First-principles data

r²SCAN+rVV10 gives MgCdSi<sub>2</sub>As<sub>4</sub> [I-4, no. 82] a bulk modulus of 69 GPa.